[r2SCAN meta-GGA] Cl located at the Σ7 (0001) twist grain boundary of hcp Ru, on the most open Ru site of the GB, 1 solute/1.33 nm² (remark: this method missed its lab check): solute segregation energy, referenced to a substitutional site in bulk Ru (negative values favour segregation) = -1.30 eV
[r2SCAN+rVV10] amorphous Al2O3 surface with an OH density of 7.2 nm⁻², H2 adsorbed on a full inhibitor layer of hexamethyldisilazane (bound by SiMe3(NHSiMe3) + H* → SiC3H9* + SiC3H11N; 2.7 per nm²), supercell area of 1.11 nm² (remark: this method missed its lab check on layers' densities and losses; one patch of a glass that a learned potential made; the slab has a lower form): adsorption energy for molecular (undissociated) adsorption, negative if favourable = -0.05 eV
[r2SCAN-D4//ωB97X-D3(BJ)] gaseous SiCl2Br2, name: dibromodichlorosilane (remark: this method's mean absolute error is over its lab check's limit): vertical ionisation energy (VIE) = 10.41 eV
[rev-vdW-DF2 on r2SCAN+rVV10 geometries] amorphous phase of Si4O5N2, one Cl2 molecule, deepest energy well in a single cell, centered 2.55 Å from the closest atom of the undisturbed matrix, with a closest contact of 2.80 Å between Cl and O (remark: not checked against measurements; a learned potential made the glass; for the intact gas, which may also react with the glass): incorporation energy relative to the isolated gas species (negative if bound) = 0.13 eV
[r2SCAN meta-GGA] cubic Y2O3, vacancy-mediated C diffusion on the O sublattice, path: the lowest for long-range travel, charge 0 (remark: a rival form or path lies close; not checked against measurements): migration energy Em at ΔV/V0 = -1.5% (hydrostatic) = 2.711 eV, migration energy Em at ΔV/V0 = +1.5% (hydrostatic) = 2.449 eV, lowest migration barrier over all orientations under -2% biaxial strain in the (001) plane = 2.814 eV, lowest migration barrier over all orientations under +2% biaxial strain in the (001) plane = 2.293 eV, diffusion barrier for the most favourable orientation under uniaxial [110] loading, strain -1% = 2.677 eV, diffusion barrier for the most favourable orientation under uniaxial [110] loading, strain +1% = 2.518 eV
[PBEsol ΔSCF on HSE06 geometries] HfO2/SiO2 on Si0.75Ge0.25(001) strained to Si, O atom (bonded to 1 P at 1.63 Å and 1 Si at 1.64 Å with an angle of 151°; bonded to the added P; at the Si0.75Ge0.25/SiO2 interface at the channel's lower face) at a Si dangling bond (backed by two Ge and one O) with P in place of the Si (charge 0; 0.3 Å into the Si0.75Ge0.25 from the Si0.75Ge0.25/SiO2 interface at the channel's lower face) in a stack (remark: atoms' shifts narrowly missed their lab check; one small model of the interface; the alloy is an ordered stand-in): O 1s core-level shift relative to the same atom in the defect-free structure = 0.18 eV, contribution of initial-state effects to the oxygen 1s XPS shift compared with the same atom without the defect = 0.41 eV, final-state (screening) contribution to the O 1s binding energy shift relative to the same atom in the defect-free structure = -0.23 eV
[r2SCAN meta-GGA] Ca and Hf co-doped wurtzite AlN (16.7% and 16.7% of cation sites, respectively), zero external stress, single Al32Ca8Hf8N48 SQS cell, lowest-lying free (unconstrained) switching path found, 48-f.u. cell (remark: not checked against measurements): ferroelectric switching barrier = 36.7 meV per formula unit
[r2SCAN with HSE06 band edges] ordered Sc0.125Al0.875N (Cm), W at an interstitial site, ordered phase of the alloy, optimal growth conditions for incorporation, W chemical potential 0 eV relative to its elemental reference (remark: a lower state may be missing; an unsure finite-size correction; not checked against measurements): defect formation energy at the valence band maximum (q = +6) = -2.37 eV, defect formation energy at the valence band maximum (q = +5) = -1.75 eV, defect formation energy at the valence band maximum (q = +4) = -0.81 eV, defect formation energy at the valence band maximum (q = +3) = 0.80 eV